Calculated properties

crystal & space group & system & functional & result \\
\hline
Zr3N2S & #194 & carbon substituting for sulfur, 1 in 6 & r2SCAN meta-GGA & lattice parameter a 3.303 Å; c 17.33 Å; mean dopant–neighbour distance over the 6 closest atoms 2.423 Å; lattice volume change on a per-atom basis -1.255 % \\
CdZn3Se2Te2 & P3m1 & Sb substituting for Te (next to 3 Cd and 1 Zn), 25% Sb & r2SCAN meta-GGA & lattice parameter a 4.175 Å; c 14.23 Å; mean dopant–neighbour distance over the 4 closest atoms 2.764 Å; lattice volume change on a per-atom basis -1.004 % \\